compound & space group & functional & result & lab value \\
\hline
monoclinic ordered Hf$_{0.5}$Zr$_{0.5}$Cl$_{4}$ & P2, monoclinic & MACE-MPA-0+D3(BJ) (machine-learned potential) & G$_{Hill}$ 7.35 GPa; Young's modulus E in the Hill approximation 18.67 GPa; highest zone-center phonon frequency of the computed cell 388.2 1/cm; Poisson's ratio from the Hill-averaged bulk and shear moduli 0.270 & - \\
MgZn2Si3N6 & Cm & PET-OMat-S+D3(BJ) (machine-learned potential) & G$_{Hill}$ 89.64 GPa; Young's modulus E in the Hill approximation 228.1 GPa; highest zone-center phonon frequency of the computed cell 1018 1/cm; energy of mixing ΔE$_{mix}$ (reference states: ZnSiN$_{2}$ and MgSiN$_{2}$, both in space group R3m) -9.585 meV atom⁻¹ & - \\
tetragonal Ag2 Al1 Sb1 Sr1 & I4mm, tetragonal & PET-OMat-S (machine-learned potential) & G$_{Hill}$ 21.87 GPa; Young's modulus E in the Hill approximation 57.38 GPa; second-order elastic constant C$_{11}$ 79.84 GPa; second-order elastic constant C$_{12}$ 26.83 GPa; second-order elastic constant C$_{13}$ 43.05 GPa; second-order elastic constant C$_{33}$ 74.03 GPa & - \\
tetragonal H2 La1 O2 Y1 & P4/nmm, tetragonal & MACE-MPA-0 (machine-learned potential) & G$_{Hill}$ 58.31 GPa; Young's modulus E in the Hill approximation 148.3 GPa; second-order elastic constant C$_{11}$ 182.1 GPa; second-order elastic constant C$_{12}$ 71.99 GPa; second-order elastic constant C$_{13}$ 68.69 GPa; second-order elastic constant C$_{33}$ 191.5 GPa & - \\
tetragonal Al1 Ga3 In4 Sb8 & I$\bar{4}$m2, tetragonal & PET-MAD-S 1.6+D3(BJ) (machine-learned potential) & G$_{Hill}$ 23.46 GPa; Young's modulus E in the Hill approximation 60.26 GPa; highest zone-center phonon frequency of the computed cell 304.6 1/cm; energy of mixing ΔE$_{mix}$ (reference states: InAlSb$_{2}$ and InGaSb$_{2}$, both in space group P$\bar{4}$m2) 0.768 meV atom⁻¹; Poisson's ratio from the Hill-averaged bulk and shear moduli 0.284; estimated Vickers hardness (empirical correlation) 3.543 GPa & - \\
rhombohedral Al2 O6 Sc1 Y1 & R3, rhombohedral & MACE-MPA-0+D3(BJ) (machine-learned potential) & G$_{Hill}$ 87.50 GPa; Young's modulus E in the Hill approximation 225.8 GPa; second-order elastic constant C$_{11}$ 333.2 GPa; second-order elastic constant C$_{12}$ 142.8 GPa; second-order elastic constant C$_{13}$ 109.4 GPa; second-order elastic constant C$_{33}$ 252.1 GPa & - \\
monoclinic C5 Ge1 Si5 Sn1 & Cm, monoclinic & PET-OMat-S (machine-learned potential) & G$_{Hill}$ 114.8 GPa; Young's modulus E in the Hill approximation 276.5 GPa; highest zone-center phonon frequency of the computed cell 848.7 1/cm; energy of mixing ΔE$_{mix}$ (reference states: SnSi$_{5}$Ge$_{6}$ and SnSi$_{5}$C$_{6}$, both in space group Cm) 217.6 meV atom⁻¹; Poisson's ratio from the Hill-averaged bulk and shear moduli 0.204; estimated Vickers hardness (empirical correlation) 17.33 GPa & - \\
orthorhombic ordered W$_{0.5}$Mo$_{0.5}$Si$_{2}$ & Cmmm, orthorhombic & PET-OMat-S (machine-learned potential) & G$_{Hill}$ 158.9 GPa; Young's modulus E in the Hill approximation 380.2 GPa & - \\
rhombohedral Cd2 Hg2 Te5 Zn1 & R3m, rhombohedral & PET-OMAD-S (machine-learned potential) & G$_{Hill}$ 13.93 GPa; Young's modulus E in the Hill approximation 37.59 GPa; second-order elastic constant C$_{11}$ 63.75 GPa; second-order elastic constant C$_{12}$ 31.87 GPa; second-order elastic constant C$_{13}$ 27.72 GPa; second-order elastic constant C$_{33}$ 72.06 GPa & - \\
orthorhombic Se1 Te2 Zn3 & Imm2, orthorhombic & MACE-MPA-0 (machine-learned potential) & G$_{Hill}$ 22.16 GPa; Young's modulus E in the Hill approximation 57.64 GPa & - \\
cubic ordered Sn$_{0.375}$Si$_{0.625}$ & P$\bar{4}$3m, cubic & GFN1-xTB (tight binding) & G$_{Hill}$ 25.67 GPa; Young's modulus E in the Hill approximation 68.90 GPa; highest zone-center phonon frequency of the computed cell 436.4 1/cm; alloy formation energy referenced to the Fd$\bar{3}$m phases of silicon and tin 144.7 meV atom⁻¹ & - \\
hexagonal Ca1 Eu1 & P$\bar{6}$m2, hexagonal & MACE-MPA-0 (machine-learned potential) & G$_{Hill}$ 9.76 GPa; Young's modulus E in the Hill approximation 24.13 GPa; second-order elastic constant C$_{11}$ 32.31 GPa; second-order elastic constant C$_{12}$ 13.53 GPa; second-order elastic constant C$_{13}$ 2.89 GPa; second-order elastic constant C$_{33}$ 34.62 GPa & - \\
monoclinic ordered In$_{0.5}$Al$_{0.5}$P & Cm, monoclinic & r2SCAN & G$_{Hill}$ 42.15 GPa; Young's modulus E in the Hill approximation 107.3 GPa; Poisson's ratio from the Hill-averaged bulk and shear moduli 0.273; estimated Vickers hardness (empirical correlation) 6.365 GPa; longitudinal sound velocity v$_{l}$ (polycrystalline) 6.056 km/s; isotropic aggregate V$_{S}$ 3.382 km/s & - \\
LaY2AlO6 & R3 & MACE-MPA-0+D3(BJ) (machine-learned potential) & G$_{Hill}$ 53.81 GPa; Young's modulus E in the Hill approximation 143.5 GPa; second-order elastic constant C$_{11}$ 252.7 GPa; second-order elastic constant C$_{12}$ 134.3 GPa; second-order elastic constant C$_{13}$ 96.43 GPa; second-order elastic constant C$_{33}$ 173.2 GPa & - \\
Sn2SiGeO8 & P1 & SevenNet-0 (machine-learned potential) & G$_{Hill}$ 12.16 GPa; Young's modulus E in the Hill approximation 29.65 GPa; highest zone-center phonon frequency of the computed cell 981.0 1/cm; energy of mixing ΔE$_{mix}$ (reference states: SnSiO$_{4}$ and SnGeO$_{4}$, both in space group C2) 3.301 meV atom⁻¹ & - \\
Sn2Si3Ge5 & R3m & GFN1-xTB (tight binding) & G$_{Hill}$ 30.20 GPa; Young's modulus E in the Hill approximation 78.95 GPa; second-order elastic constant C$_{11}$ 112.0 GPa; second-order elastic constant C$_{12}$ 47.84 GPa; second-order elastic constant C$_{13}$ 42.22 GPa; second-order elastic constant C$_{33}$ 126.3 GPa & - \\
rhombohedral In1 Li4 Na2 Sb1 & R$\bar{3}$m, rhombohedral & MACE-MPA-0 (machine-learned potential) & G$_{Hill}$ 17.75 GPa; Young's modulus E in the Hill approximation 43.37 GPa; second-order elastic constant C$_{11}$ 51.58 GPa; second-order elastic constant C$_{12}$ 14.90 GPa; second-order elastic constant C$_{13}$ 11.89 GPa; second-order elastic constant C$_{33}$ 53.15 GPa & - \\
CsCl-type CsBr & Pm$\bar{3}$m, cubic & PBE+D3(BJ) & G$_{Hill}$ 8.90 GPa; Young's modulus E in the Hill approximation 22.27 GPa; second-order elastic constant C$_{11}$ 29.98 GPa; second-order elastic constant C$_{12}$ 7.44 GPa; second-order elastic constant C$_{44}$ 7.59 GPa; Poisson's ratio from the Hill-averaged bulk and shear moduli 0.252 & shear modulus 8.84 GPa (CsCl structure, 293 K, Hill average of single-crystal constants, ultrasonic pulse), Young's modulus 23 GPa (cubic, 293 K, polycrystalline average calculated from single-crystal elastic data), C11 30.63 GPa (CsCl type, single crystal, 298 K, adiabatic), C12 8.4 GPa (single crystal, 293 K, ultrasonic), C44 7.5 GPa (CsCl type, single crystal, 298 K), Poisson's ratio 0.266 (CsCl structure, 293 K, Hill average of single-crystal constants, ultrasonic pulse) \\
Pd2GeSi & P21/m & MACE-MPA-0 (machine-learned potential) & G$_{Hill}$ 49.85 GPa; Young's modulus E in the Hill approximation 132.1 GPa; Poisson's ratio from the Hill-averaged bulk and shear moduli 0.324; longitudinal sound velocity v$_{l}$ (polycrystalline) 4.784 km/s; isotropic aggregate V$_{S}$ 2.439 km/s; θ$_{D}$ from the mean sound velocity 326.1 K & - \\
tetragonal Ag1 Se2 Te1 & I4/mmm, tetragonal & PET-OMAD-S (machine-learned potential) & G$_{Hill}$ 19.82 GPa; Young's modulus E in the Hill approximation 53.95 GPa; highest zone-center phonon frequency of the computed cell 155.9 1/cm; Poisson's ratio from the Hill-averaged bulk and shear moduli 0.361; longitudinal sound velocity v$_{l}$ (polycrystalline) 3.558 km/s; isotropic aggregate V$_{S}$ 1.661 km/s & - \\
trigonal Cd1 S1 Se1 Zn1 & P3m1, trigonal & PBE & G$_{Hill}$ 20.24 GPa; Young's modulus E in the Hill approximation 53.77 GPa; second-order elastic constant C$_{11}$ 75.77 GPa; second-order elastic constant C$_{12}$ 38.87 GPa; second-order elastic constant C$_{13}$ 34.80 GPa; second-order elastic constant C$_{33}$ 105.3 GPa & - \\
rhombohedral Ag1 Li1 Nb1 O6 Ta1 & R3, rhombohedral & SevenNet-l3i5 (machine-learned potential) & G$_{Hill}$ 34.61 GPa; Young's modulus E in the Hill approximation 92.07 GPa; second-order elastic constant C$_{11}$ 153.8 GPa; second-order elastic constant C$_{12}$ 59.46 GPa; second-order elastic constant C$_{13}$ 54.84 GPa; second-order elastic constant C$_{33}$ 166.7 GPa & - \\
monoclinic Ca1 F12 Mg7 O2 & Pm, monoclinic & SevenNet-0 (machine-learned potential) & G$_{Hill}$ 42.27 GPa; Young's modulus E in the Hill approximation 107.7 GPa; highest zone-center phonon frequency of the computed cell 542.0 1/cm; energy of mixing ΔE$_{mix}$ (reference states: Mg$_{4}$OF$_{6}$ and Ca$_{4}$OF$_{6}$, both in space group P42/nmc) 3.483 meV atom⁻¹; Poisson's ratio from the Hill-averaged bulk and shear moduli 0.275; longitudinal sound velocity v$_{l}$ (polycrystalline) 6.610 km/s & - \\
rhombohedral In3 O6 Sc1 & R3, rhombohedral & MACE-MPA-0 (machine-learned potential) & G$_{Hill}$ 64.80 GPa; Young's modulus E in the Hill approximation 170.8 GPa; second-order elastic constant C$_{11}$ 265.7 GPa; second-order elastic constant C$_{12}$ 134.2 GPa; second-order elastic constant C$_{13}$ 103.5 GPa; second-order elastic constant C$_{33}$ 210.2 GPa & - \\
tetragonal Ba1 Ca1 O8 W2 & I$\bar{4}$, tetragonal & PET-OMat-S (machine-learned potential) & G$_{Hill}$ 24.00 GPa; Young's modulus E in the Hill approximation 63.70 GPa; second-order elastic constant C$_{11}$ 104.6 GPa; second-order elastic constant C$_{12}$ 50.01 GPa; second-order elastic constant C$_{13}$ 41.04 GPa; second-order elastic constant C$_{33}$ 84.25 GPa & - \\
Al3GaN4 & Pm & PET-MAD-S 1.6 (machine-learned potential) & G$_{Hill}$ 122.4 GPa; Young's modulus E in the Hill approximation 303.4 GPa; Poisson's ratio from the Hill-averaged bulk and shear moduli 0.239; estimated Vickers hardness (empirical correlation) 18.49 GPa; longitudinal sound velocity v$_{l}$ (polycrystalline) 9.420 km/s; isotropic aggregate V$_{S}$ 5.516 km/s & - \\
trigonal C2 Si1 Ti1 & P3m1, trigonal & MACE-MPA-0+D3(BJ) (machine-learned potential) & G$_{Hill}$ 72.41 GPa; Young's modulus E in the Hill approximation 193.1 GPa; second-order elastic constant C$_{11}$ 329.7 GPa; second-order elastic constant C$_{12}$ 147.9 GPa; second-order elastic constant C$_{13}$ 108.1 GPa; second-order elastic constant C$_{33}$ 351.2 GPa & - \\
cubic ordered Si$_{0.625}$Ge$_{0.375}$ & P$\bar{4}$3m, cubic & PBEsol & G$_{Hill}$ 58.28 GPa; Young's modulus E in the Hill approximation 142.1 GPa; Poisson's ratio from the Hill-averaged bulk and shear moduli 0.219; estimated Vickers hardness (empirical correlation) 8.801 GPa; longitudinal sound velocity v$_{l}$ (polycrystalline) 6.754 km/s; isotropic aggregate V$_{S}$ 4.051 km/s & - \\
trigonal ordered Sn$_{0.5}$Ge$_{0.25}$Si$_{0.25}$ & P3m1, trigonal & GFN1-xTB (tight binding) & G$_{Hill}$ 18.16 GPa; Young's modulus E in the Hill approximation 49.29 GPa; second-order elastic constant C$_{11}$ 76.96 GPa; second-order elastic constant C$_{12}$ 40.94 GPa; second-order elastic constant C$_{13}$ 44.23 GPa; second-order elastic constant C$_{33}$ 112.6 GPa & - \\
monoclinic As2 Mo1 P2 W1 & Cm, monoclinic & PET-MAD-S 1.6 (machine-learned potential) & G$_{Hill}$ 104.9 GPa; Young's modulus E in the Hill approximation 255.8 GPa; Poisson's ratio from the Hill-averaged bulk and shear moduli 0.219 & - \\
monoclinic C3 Ge1 Pb1 Si2 Sn1 & Pm, monoclinic & MACE-MPA-0 (machine-learned potential) & G$_{Hill}$ 41.48 GPa; Young's modulus E in the Hill approximation 109.6 GPa; highest zone-center phonon frequency of the computed cell 621.2 1/cm; energy of mixing ΔE$_{mix}$ (reference states: GeSi$_{3}$C$_{3}$Sn and GePb$_{3}$C$_{3}$Sn, both in space group Pmm2) 66.58 meV atom⁻¹; Poisson's ratio from the Hill-averaged bulk and shear moduli 0.321; longitudinal sound velocity v$_{l}$ (polycrystalline) 5.005 km/s & - \\
monoclinic Al2 Ga4 N3 P2 Sb1 & Pm, monoclinic & PET-MAD-S 1.6 (machine-learned potential) & G$_{Hill}$ 51.71 GPa; Young's modulus E in the Hill approximation 131.6 GPa; highest zone-center phonon frequency of the computed cell 684.2 1/cm & - \\